formula & space group & functional & remark & result \\
\hline
Sn4S7O & R3m & MACE-MPA-0 (machine-learned potential) & - & polycrystalline shear modulus in the Voigt-Reuss-Hill approximation 27.06 GPa; Young's modulus (Voigt–Reuss–Hill average) 68.36 GPa; highest Γ-point phonon frequency of the simulation cell 359.8 cm^-1; mixing enthalpy with respect to Fd$\bar{3}$m SnS$_2$ and Fd$\bar{3}$m SnO$_2$ 32.20 meV/atom; Poisson's ratio (Hill) 0.263; isotropic aggregate V$_P$ 4.418 km s⁻¹ \\
YGaI4 & C2/m & rVV10 & - & polycrystalline shear modulus in the Voigt-Reuss-Hill approximation 8.18 GPa; Young's modulus (Voigt–Reuss–Hill average) 20.84 GPa; Poisson's ratio (Hill) 0.273 \\
WCoNi$_2$Si$_5$ & #156 & MACE-MPA-0 (machine-learned potential) & - & polycrystalline shear modulus in the Voigt-Reuss-Hill approximation 54.09 GPa; Young's modulus (Voigt–Reuss–Hill average) 146.9 GPa; C$_{11}$ 229.4 GPa; C$_{12}$ 132.7 GPa; C$_{13}$ 145.7 GPa; C$_{33}$ 251.8 GPa \\
MgNb$_2$C & #8 & DFT-HSE06 & - & polycrystalline shear modulus in the Voigt-Reuss-Hill approximation 74.45 GPa; Young's modulus (Voigt–Reuss–Hill average) 189.2 GPa; Poisson's ratio (Hill) 0.271; isotropic aggregate V$_P$ 6.372 km s⁻¹; isotropic aggregate V$_S$ 3.572 km s⁻¹; elastic Debye temperature θ$_D$ 471.6 K \\
Ni$_7$Cu$_2$ & #162 & EAM (force field) & - & polycrystalline shear modulus in the Voigt-Reuss-Hill approximation 75.69 GPa; Young's modulus (Voigt–Reuss–Hill average) 198.8 GPa; C$_{11}$ 305.4 GPa; C$_{12}$ 127.5 GPa; C$_{13}$ 102.6 GPa; C$_{33}$ 323.1 GPa \\
Y$_3$InIr$_4$O$_{14}$ & #166 & SevenNet-l3i5 (machine-learned potential) & - & polycrystalline shear modulus in the Voigt-Reuss-Hill approximation 77.10 GPa; Young's modulus (Voigt–Reuss–Hill average) 203.9 GPa; highest Γ-point phonon frequency of the simulation cell 621.1 cm^-1; mixing enthalpy with respect to Fd$\bar{3}$m Y$_2$Ir$_2$O$_7$ and Fd$\bar{3}$m In$_2$Ir$_2$O$_7$ 2.703 meV/atom; Poisson's ratio (Hill) 0.323; isotropic aggregate V$_P$ 5.874 km s⁻¹ \\
TaVSi & #62 & PET-OMat-S (machine-learned potential) & - & polycrystalline shear modulus in the Voigt-Reuss-Hill approximation 122.2 GPa; Young's modulus (Voigt–Reuss–Hill average) 304.1 GPa; Poisson's ratio (Hill) 0.244; isotropic aggregate V$_P$ 6.074 km s⁻¹; isotropic aggregate V$_S$ 3.536 km s⁻¹; elastic Debye temperature θ$_D$ 476.6 K \\
La$_2$CoRh$_3$Pt$_6$ & #12 & SevenNet-0 (machine-learned potential) & not the ground state & polycrystalline shear modulus in the Voigt-Reuss-Hill approximation 52.33 GPa; Young's modulus (Voigt–Reuss–Hill average) 141.7 GPa; highest Γ-point phonon frequency of the simulation cell 249.5 cm^-1; mixing enthalpy with respect to Cmmm LaRh$_2$Pt$_3$ and Cmmm LaCo$_2$Pt$_3$ -4.232 meV/atom; Poisson's ratio (Hill) 0.354; isotropic aggregate V$_P$ 4.105 km s⁻¹ \\
Au$_4$In$_5$Sn$_3$ & #121 & MACE-MPA-0 (machine-learned potential) & - & polycrystalline shear modulus in the Voigt-Reuss-Hill approximation 16.88 GPa; Young's modulus (Voigt–Reuss–Hill average) 46.23 GPa; C$_{11}$ 85.59 GPa; C$_{12}$ 45.55 GPa; C$_{13}$ 45.49 GPa; C$_{33}$ 85.50 GPa \\
Ga5PNAs2Sb & Cm & PET-OMAD-S (machine-learned potential) & - & polycrystalline shear modulus in the Voigt-Reuss-Hill approximation 40.11 GPa; Young's modulus (Voigt–Reuss–Hill average) 101.9 GPa; highest Γ-point phonon frequency of the simulation cell 554.6 cm^-1; mixing enthalpy with respect to Cm Ga$_5$N$_2$As$_2$Sb and Cm Ga$_5$P$_2$As$_2$Sb 2.575 meV/atom; Poisson's ratio (Hill) 0.270; isotropic aggregate V$_P$ 4.840 km s⁻¹ \\
Zr6ON & P312 & MACE-MPA-0 (machine-learned potential) & - & polycrystalline shear modulus in the Voigt-Reuss-Hill approximation 53.67 GPa; Young's modulus (Voigt–Reuss–Hill average) 141.6 GPa; highest Γ-point phonon frequency of the simulation cell 445.2 cm^-1; mixing enthalpy with respect to P$\bar{3}$1c Zr$_3$O and P$\bar{3}$1c Zr$_3$N -1.379 meV/atom; Poisson's ratio (Hill) 0.319; isotropic aggregate V$_P$ 5.542 km s⁻¹ \\
WPd$_7$Pt & #44 & PET-OMAD-S (machine-learned potential) & - & polycrystalline shear modulus in the Voigt-Reuss-Hill approximation 77.76 GPa; Young's modulus (Voigt–Reuss–Hill average) 208.6 GPa; highest Γ-point phonon frequency of the simulation cell 222.5 cm^-1; mixing enthalpy with respect to I4/mmm WPt$_8$ and I4/mmm WPd$_8$ -6.245 meV/atom; Poisson's ratio (Hill) 0.341; isotropic aggregate V$_P$ 4.764 km s⁻¹ \\
AgSbTe & C2/m & PET-OMat-S (machine-learned potential) & - & polycrystalline shear modulus in the Voigt-Reuss-Hill approximation 12.96 GPa; Young's modulus (Voigt–Reuss–Hill average) 33.74 GPa; Poisson's ratio (Hill) 0.302; isotropic aggregate V$_P$ 2.611 km s⁻¹; isotropic aggregate V$_S$ 1.391 km s⁻¹; elastic Debye temperature θ$_D$ 149.7 K \\
Cu$_2$AlFeS$_4$ & #82 & PET-OMat-S (machine-learned potential) & - & polycrystalline shear modulus in the Voigt-Reuss-Hill approximation 27.30 GPa; Young's modulus (Voigt–Reuss–Hill average) 72.76 GPa; highest Γ-point phonon frequency of the simulation cell 409.5 cm^-1; mixing enthalpy with respect to I$\bar{4}$2d CuAlS$_2$ and I$\bar{4}$2d CuFeS$_2$ -3.047 meV/atom; Poisson's ratio (Hill) 0.333; isotropic aggregate V$_P$ 5.365 km s⁻¹ \\
LaPt3B & P4mm & SevenNet-0 (machine-learned potential) & - & polycrystalline shear modulus in the Voigt-Reuss-Hill approximation 34.03 GPa; Young's modulus (Voigt–Reuss–Hill average) 95.24 GPa; C$_{11}$ 214.8 GPa; C$_{12}$ 137.2 GPa; C$_{13}$ 133.5 GPa; C$_{33}$ 185.0 GPa \\
Ga$_2$SiS & #122 & DFT-PBEsol & - & polycrystalline shear modulus in the Voigt-Reuss-Hill approximation 35.58 GPa; Young's modulus (Voigt–Reuss–Hill average) 91.07 GPa; C$_{11}$ 99.04 GPa; C$_{12}$ 56.57 GPa; C$_{13}$ 51.36 GPa; C$_{33}$ 103.7 GPa \\
HfMo$_2$O$_8$ & #31 & SevenNet-0+D3(BJ) (machine-learned potential) & - & polycrystalline shear modulus in the Voigt-Reuss-Hill approximation 22.14 GPa; Young's modulus (Voigt–Reuss–Hill average) 58.49 GPa; highest Γ-point phonon frequency of the simulation cell 975.7 cm^-1; Poisson's ratio (Hill) 0.321; isotropic aggregate V$_P$ 4.513 km s⁻¹; isotropic aggregate V$_S$ 2.317 km s⁻¹ \\
Ti4GaSn & P-6m2 & PET-OMAD-S (machine-learned potential) & - & polycrystalline shear modulus in the Voigt-Reuss-Hill approximation 55.62 GPa; Young's modulus (Voigt–Reuss–Hill average) 145.0 GPa; C$_{11}$ 203.1 GPa; C$_{12}$ 125.5 GPa; C$_{13}$ 46.48 GPa; C$_{33}$ 265.3 GPa \\
InGa$_2$P$_2$Sb & #8 & MACE-MPA-0 (machine-learned potential) & - & polycrystalline shear modulus in the Voigt-Reuss-Hill approximation 28.69 GPa; Young's modulus (Voigt–Reuss–Hill average) 74.18 GPa; highest Γ-point phonon frequency of the simulation cell 325.8 cm^-1; mixing enthalpy with respect to Cm Ga$_3$P$_2$Sb and Cm In$_3$P$_2$Sb 14.84 meV/atom; Poisson's ratio (Hill) 0.293; H$_V$ (empirical estimate) 4.332 GPa \\
Au$_5$Ag$_4$Al & #123 & PET-MAD-S 1.6 (machine-learned potential) & - & polycrystalline shear modulus in the Voigt-Reuss-Hill approximation 24.99 GPa; Young's modulus (Voigt–Reuss–Hill average) 69.45 GPa; C$_{11}$ 125.0 GPa; C$_{12}$ 89.49 GPa; C$_{13}$ 97.84 GPa; C$_{33}$ 124.7 GPa \\
Mg$_3$Zn$_2$SSe$_4$ & #5 & PET-MAD-S 1.6 (machine-learned potential) & - & polycrystalline shear modulus in the Voigt-Reuss-Hill approximation 22.34 GPa; Young's modulus (Voigt–Reuss–Hill average) 59.01 GPa; highest Γ-point phonon frequency of the simulation cell 332.0 cm^-1; mixing enthalpy with respect to I$\bar{4}$ Zn$_5$SSe$_4$ and I$\bar{4}$ Mg$_5$SSe$_4$ 13.40 meV/atom; Poisson's ratio (Hill) 0.321; isotropic aggregate V$_P$ 4.720 km s⁻¹ \\
CdZnSnPbAs4 & I-4 & PET-MAD-S 1.6 (machine-learned potential) & - & polycrystalline shear modulus in the Voigt-Reuss-Hill approximation 25.13 GPa; Young's modulus (Voigt–Reuss–Hill average) 65.29 GPa; C$_{11}$ 74.68 GPa; C$_{12}$ 42.75 GPa; C$_{13}$ 43.92 GPa; C$_{33}$ 76.99 GPa \\
Cd$_4$Te$_2$SSe & #8 & Stillinger-Weber (force field) & - & polycrystalline shear modulus in the Voigt-Reuss-Hill approximation 25.12 GPa; Young's modulus (Voigt–Reuss–Hill average) 64.20 GPa; highest Γ-point phonon frequency of the simulation cell 346.6 cm^-1; mixing enthalpy with respect to Cm Cd$_4$S$_3$Se and Cm Cd$_4$Te$_3$Se 20.48 meV/atom; Poisson's ratio (Hill) 0.278; isotropic aggregate V$_P$ 3.797 km s⁻¹ \\
Co$_3$Ga$_2$Ge$_2$ & #71 & SevenNet-l3i5 (machine-learned potential) & - & polycrystalline shear modulus in the Voigt-Reuss-Hill approximation 41.61 GPa; Young's modulus (Voigt–Reuss–Hill average) 113.2 GPa; Poisson's ratio (Hill) 0.360 \\